CdSiN2 in I-42d, #122 by HSE06 → calculated Eg^dir 3.59 eV, calculated Eg^SOC 3.01 eV
Gd2Ge2O7 in Fd-3m, #227 by r²SCAN → Ge 4p orbital occupancy per atom 1.0, band center ε_4p − E_VBM of occupied Ge states -4.37 eV, O 2p orbital occupancy per atom 4.9, band center ε_2p − E_VBM of occupied O states -2.41 eV
Mg-Ir-Ag compound Mg4IrAg in C2/m, #12 by r²SCAN → compression modulus 65 GPa
AgCu2PSe4 in I-42m, #121 by HSE06 → calculated Eg^dir 1.25 eV, calculated Eg^SOC 1.22 eV
Mg-Cu-Al compound MgCu6Al8 in R-3, #148 by r²SCAN → average net Bader charge per Mg atom 1.58 e, average net Bader charge per Cu atom -2.12 e, average net Bader charge per Al atom 1.39 e
Mg-Zr-Al compound Mg14ZrAl in P-6m2, #187 by r²SCAN → site-projected magnetic moment of Zr 0.20 μB
V-W compound VW2 in I4/mmm, #139 by r²SCAN → plasma frequency 6.72 eV, vF,rms 7.59 ×10⁵ m/s, electrical resistivity times electron MFP 9.04 ×10⁻¹⁶ Ω m², min. plasma freq. 6.52 eV, largest principal plasma frequency 6.82 eV, best-axis ρλ 8.69 ×10⁻¹⁶ Ω m²
V-Mn-Al compound VMn4Al3 in P4/mmm, #123 by r²SCAN → average net Bader charge per V atom 0.59 e, average net Bader charge per Mn atom -0.49 e, average net Bader charge per Al atom 0.46 e
Mg-Ga compound MgGa6 in P4/nbm, #125 by r²SCAN → formation enthalpy 0.0 eV atom⁻¹
VOCl in Pmmn, #59 by r2SCAN+U+rVV10 → electron effective mass me* along the b direction 2.4 m_e, effective electron mass in the a direction 4.7 m_e
As2S5 in C2/c, #15 by r2SCAN+rVV10 → elastic stiffness C46 2.2 GPa
Cu2RhBr6 (copper rhodium bromide) in C2/m, #12 by HSE06 → calculated VBM–CBM gap 0.0 eV
Ca4RhP (calcium rhodium phosphide) in P4/mmm, #123 by r²SCAN → PDOS(EF) of calcium 3d orbitals per eV per atom of Ca 0.49, PDOS(EF) of rhodium 4d orbitals per eV per atom of Rh 0.21, PDOS(EF) of phosphorus 3p orbitals per eV per atom of P 0.25
Ga-Sn compound Ga3Sn4 in C2/m, #12 by r²SCAN → average Bader volume of Ga 20.2 Å³, average Bader volume of Sn 27.1 Å³
Li4NpO5 in I4/m by r2SCAN+U → closest Np–O contact distance 2.00 Å, closest Li–O contact distance 2.02 Å
Mn3GeO6 in R3 by HSE06 → maximum magnitude of the atomic-sphere moment μ(Mn) 4.14 μB
Mg-Nb-Pt compound Mg4NbPt5 in P4/mmm, #123 by r²SCAN → real part ε1 of the complex permittivity for 633 nm light -10, imaginary part of the relative permittivity at 633 nm 19
ScMg2Zn6 in P6/mmm by r²SCAN → formation enthalpy -0.2 eV atom⁻¹
Sr2YBiO6 (strontium yttrium bismuth oxide) in Fm-3m, #225 by r²SCAN → hull distance 93 meV atom⁻¹, energy of cohesion 5.28 eV atom⁻¹, calculated density 6.18 g cm⁻³, formation energy E_f calculated with spin–orbit coupling (SOC) -2.530 eV atom⁻¹
Er2S3 (erbium sulfide) in P2_1/m, #11 by r²SCAN (remark: 4f levels left out) → hydrostatic pressure coefficient of the energy gap -41.0 meV/GPa, calculated band-gap deformation potential dE_g/d ln V 3.27 eV, calculated hydrostatic deformation potential of the lowest direct gap (dE/d ln V) 3.27 eV, bulk modulus (K) 79.9 GPa
Hf-Au-In compound HfAuIn in I4/mmm, #139 by r²SCAN → average Bader volume of Hf 16.4 Å³, average Bader volume of Au 24.2 Å³, average Bader volume of In 24.0 Å³
Zr-Pd-Zn compound ZrPd3Zn2 in P-3m1, #164 by r²SCAN → reflectance (λ = 450 nm) 40 %, reflectance (λ = 550 nm) 43 %, reflectance (λ = 633 nm) 47 %, reflectance (λ = 650 nm) 50 %
BaV2SiO8 in C2/m by r2SCAN + SOC → valence-band spin splitting 0.00 meV, valence-band linear Rashba/Dresselhaus spin-splitting coefficient 0.00 eV Å, CB spin splitting 0.00 meV, spin-splitting coefficient α for conduction electrons 0.00 eV Å
YSc2In3Se6 (yttrium scandium indium selenide) in C2/m, #12 by r2SCAN+rVV10 → Pugh's ratio B/G 1.70, P-wave velocity VP 3.93 km/s, speed of sound (transverse waves) 2.25 km/s, vm 2.50 km/s, ΘD 251 K, minimum phonon thermal conductivity 0.53 W/mK
Y7Pt2Se2 (yttrium platinum selenide) in Imm2, #44 by r²SCAN → real part ε1 of the complex permittivity for 633 nm light 0.06, imaginary part of the relative permittivity at 633 nm 13
KMnSbI6 in P312 by r2SCAN+U+rVV10 → ab-plane hole mass 5.3 m_e, mh* along c 3.7 m_e
TaNbAs4 in Cm by r²SCAN → elastic stiffness C11 333 GPa, elastic stiffness C12 60.4 GPa, elastic stiffness C13 70.5 GPa, elastic stiffness C22 234 GPa, elastic stiffness C23 81.3 GPa, elastic stiffness C33 270 GPa
CuGaSeS in I2_12_12_1, #24 by r²SCAN → closest Cu–S contact distance 2.28 Å, closest Ga–S contact distance 2.32 Å, closest Ga–Se contact distance 2.41 Å
Pt5Zn2Ga in Pbam by r²SCAN → formation enthalpy -0.6 eV atom⁻¹
SrCaPd5As2 (strontium calcium palladium arsenide) in P4/mmm, #123 by r²SCAN → shear modulus 28.3 GPa, E 72.5 GPa, Poisson ratio (ν) 0.28, calculated density 7.92 g cm⁻³, bulk modulus (K) 53.8 GPa, AU 1.7
YBiCu2O2S2 in P4mm, #99 by r²SCAN → energy separation between the two highest valence bands 0.00 eV
Sr-Mg-Au-Sn compound Sr2MgAu4Sn3 in P-4m2, #115 by r²SCAN → reflectance (λ = 450 nm) 52 %, reflectance (λ = 550 nm) 58 %, reflectance (λ = 633 nm) 57 %, reflectance (λ = 650 nm) 56 %